Calculated properties

HfSiO4 in the amorphous state, reaction Si-O + H2 → Si-H + H-O of one molecule with one Si-O bond, at one 1.59 Å bond picked for a low transition state, with the attacked Si bonded to 4 O, and the leaving O to 1 Si and 1 Hf at an angle of 103° to the bond
functional: r2SCAN on r2SCAN+rVV10 geometries
remark: not checked against measurements; a learned potential made the glass; the search is unsure in glasses with a metal
energy of the molecular precursor state relative to the gas-phase molecule plus the empty glass: 0.13 eV

[Al(C4H2O4)(H2O)4]⁺(aq), octahedral, singlet, ligand bound by 2 carboxyl O; ligand, in any protonation state: maleate
functional: ωB97M-V/SMD//B3LYP-D4 with 12 explicit outer waters
intrinsic atomic orbital charge summed over the explicit outer waters: 0.52 e

hydroxylated (-111) surface of monoclinic ZrO2, with 4.5 bridging OH groups per nm², reaction [C4H10O3P]H* + Ru(EtCp)2 → [C4H10O3P]Ru(EtCp)* + EtCpH (Ru(EtCp)2 = bis(ethylcyclopentadienyl)ruthenium) at a full inhibitor layer of butylphosphonic acid (bound by BuPO3H2 + OH* → PC4H10O3* + H2O; 4.5 per nm²), 1.33 nm² cell, gas at 10 Pa
functional: transition-state theory on HSE06-D3(BJ)//r2SCAN+rVV10
remark: not checked against measurements; the reference layer relaxed to a lower form; with estimated vibrations
activation energy for reaction out of the adsorbed state from the Arrhenius equation at 250 °C: 3.20 eV
decadic logarithm of the rate coefficient in s⁻¹ for reaction out of the adsorbed state at 250 °C: -18.4
log10 of the backward rate constant (s⁻¹) at 250 °C: 4.4
k_B T² d ln k_des/dT for the gaseous product at 250 °C: 0.84 eV
250 °C desorption rate constant of the gaseous product, as log10(k/s⁻¹): 8.2
log10 of the probability of reaction per gas-surface collision at 250 °C: -30.2

gas-phase reaction La(vinyl)3 → LaH(vinyl)2 + C2H2
functional: PBE0-D3(BJ)
remark: not checked against measurements
reaction enthalpy change, ΔH_rxn (298 K): 205.5 kJ/mol
ΔrS(298 K, 1 bar): 123 J/(mol K)

gas-phase dissociative ionization e⁻ + SnMe3(OCH2CF3) → SnMe3 + OCH2CF3⁺ (rearranged) + 2 e⁻
functional: r2SCAN-D4//ωB97X-D3(BJ)
remark: not checked against measurements
0 K thermochemical threshold energy: 11.47 eV

free pair of neutral nitrogen and mercury atoms, lowest electronic state found, head-on collision, by centre-of-mass energy
functional: scalar-relativistic ωB97M-V
remark: not checked against measurements
minimum internuclear distance at a collision energy of 1000 eV: 0.4796 Å
minimum internuclear distance at a collision energy of 3000 eV: 0.3208 Å

AlH3Cl* dissociation to AlH3* + Cl* on the Al3Sc(111) surface exposing both Al and Sc
functional: harmonic transition-state theory on RPBE//rev-vdW-DF2
base-10 logarithm of the forward reaction rate constant in s⁻¹ at 200 °C: 8.6
base-10 logarithm of the forward reaction rate constant in s⁻¹ at 300 °C: 9.2
base-10 logarithm of the forward reaction rate constant in s⁻¹ at 400 °C: 9.6
300 °C reverse rate constant per site at unit coverages, log10(k/s⁻¹): 7.1

(21-31) twin in hcp Ru with Ta atoms at the boundary, 1.07 solute atoms per nm²
functional: r2SCAN
remark: this method missed its lab check
most negative segregation energy among the sites, from the most stable site in bulk Ru (negative = attractive): -0.58 eV

amorphous In2O3, In atom (bonded to 6 O; 2.62 Å from the defect) at an O vacancy holding two H (charge +2; as one H on metal and a hydroxyl; the missing O was bonded to 4 In; nearest metals In at 2.0 Å, In at 2.3 Å, In at 2.4 Å, In at 3.0 Å and In at 3.7 Å)
functional: r2SCAN
remark: such values missed their lab check, which had only other elements; a learned potential made the glass
¹¹⁵In C_Q: -187 MHz
electric field gradient asymmetry parameter: 0.51

a-Si3N4 with 4.3 NH2/nm² and 4.3 NH/nm², reaction [C2H2O2]H* + RuO4 → [C2H2O2]ORuO2(OH)* at a full inhibitor layer of acetic acid (bound by AcOH + NH2* → C2H3O2* + NH3; 4.3 per nm²), 1.16 nm² cell
functional: r2SCAN+rVV10
remark: not checked against measurements; its edge-sharing tetrahedra may be unusually reactive; one patch of a glass that a learned potential made; the slab has a lower form
E(adsorbed products) − E(separated reactants): -1.23 eV

Ta in Im-3m, unsupported Ø 0.57 nm nanowire with [111] axial orientation, made, 4 atoms per repeat
functional: RPBE on rescaled r2SCAN geometries
remark: partly reconstructed from the ideal cut
density of states at the Fermi level: 0.961 states/(eV atom)

theta-Al2O3 in C2/m, Si_Al center, in its lowest form at each charge
functional: DD-r2SCAN
remark: not checked against measurements
lowest principal elastic dipole moment at charge +1 and E_F = E_v (positive sign: defect expands the lattice): -5.0 eV
intermediate principal value of the force dipole tensor (elastic dipole, positive for dilation of the crystal) in the +1 charge state, E_F at the valence band top: -2.4 eV
largest principal elastic dipole component, q = +1, Fermi level referenced to and set at the VBM (positive sign for lattice dilation): -0.4 eV

Pca2_1 HfO2:(Al,Sc) with 6.25% Al and 6.25% Sc on the cation sublattice and 3.12% charge-compensating V_O on the O sublattice, stress-free, one quasi-random Hf28Al2Sc2O62 cell, lowest unconstrained path found for polarization reversal in 32 formula units
functional: r2SCAN
remark: not checked against measurements
barrier height for polarization switching: 16.1 meV per formula unit

oxygen vacancy near the a-Al2O3/a-InGaZnO4 interface, 5.1 Å into the amorphous Al2O3 from interface 2, total charge +1, reaction: H in the O vacancy → the vacancy + H on a nearby anion
functional: HSE06
remark: one path at one site in one model; not checked against measurements
ΔE‡ (forward): 1.94 eV
reverse energy barrier: 0.44 eV
reaction energy: 1.50 eV

NH* on tetragonal MoSi2(110) (Mo/Si termination)
functional: rev-vdW-DF2
minimum adsorbate–surface N–Si distance: 1.83 Å
minimum adsorbate–surface N–Mo distance: 2.57 Å
N-H bond length of the adsorbed species: 1.03 Å

gaseous Ti(OtBu)3, name: tris(tert-butoxo)titanium
functional: ωB97X-D3(BJ)
Hirshfeld atomic charge of Ti: 0.54 e
Hirshfeld charge on each tert-butoxo ligand: -0.18 e
unpaired spin population on titanium from Hirshfeld analysis: 0.98
Hirshfeld spin population on each tert-butoxo ligand: 0.01

Li/P co-substituted wurtzite GaN with cation-site fractions of 8.33% Li and 8.33% P, stress-free, one quasi-random Ga40Li4P4N48 cell
functional: r2SCAN+rVV10
remark: not checked against measurements
longitudinal acoustic velocity along c (open circuit): 7.59 km/s

gas-phase dissociative electron attachment e⁻ + CH2=CF → CF + CH2⁻, parent molecule: 1-fluorovinyl radical
functional: PBE0-D3(BJ)//ωB97X-D3(BJ)
remark: not checked against measurements
0 K thermochemical threshold energy: 4.92 eV

B/Lu co-substituted wurtzite AlN with cation-site fractions of 8.33% B and 8.33% Lu, stress-free, one quasi-random Al40B4Lu4N48 cell
functional: r2SCAN+rVV10
remark: this method missed its lab check
electromechanical coupling factor kt²: 7.4 %

the aqueous cleavage of the Si-O bond of Si(OSiH3)3-OH (a cluster model of SiO2) by HF2⁻, 3 further explicit waters, etchant at 1 mol/L, associative path
functional: ωB97M-V/SMD//B3LYP-D4
remark: this method missed its lab check; the change with temperature is unreliable
largest free energy barrier at 80 °C measured from the reactants or any preceding minimum: 58.7 kJ/mol
per-bond log10 TST rate (rate in s⁻¹) for 1 M etchant at T = 80 °C: 4.2

N on O's site in amorphous In-Ga oxide (In:Ga = 1:2), at an O site originally bonded to Ga at 1.82 Å, In at 2.10 Å, In at 2.21 Å, Fermi level at the conduction band minimum, against ½N2 and ½O2
functional: HISS
remark: a learned potential made the glass; not checked against measurements, and a related check on crystals missed; a single hole may be bound too weakly; one site in one model
formation energy at charge 0: 4.61 eV

gas-phase reaction Hf(SiMe3)4 → Hf(SiMe3)3 + SiMe3
functional: PBE0-D3(BJ)
remark: not checked against measurements
bond dissociation enthalpy at 298 K: 253.2 kJ/mol
ΔrS(298 K, 1 bar): 189 J/(mol K)

H-covered Ge(001)-2×1, with its top layer of Si, band of the scissor of SiH2 bonded to two Ge (2 modes per cell) at the reacting site before the step H* + H* → H2(g) (with both atoms from the first of two neighbouring top atoms that aren't dimerised (SiH-H and SiH-H); each site atom also has an outer H), 2.6 nm² cell
functional: r2SCAN+rVV10
harmonic vibrational frequency (intensity-weighted average): 909 1/cm
harmonic vibrational frequency upon H-to-D isotopic substitution: 656 1/cm

AlRu in Pm-3m, Pd_Ru center, rich limits set by the pure elements or spontaneous vacancies, ignoring other compounds
functional: PBEsol on r2SCAN geometries
remark: not checked against measurements
E_sol(Pd), Ru-rich, μ_Pd = E_bulk(Pd): -1.03 eV
E_sol(Pd), Al-rich, μ_Pd = E_bulk(Pd): -2.28 eV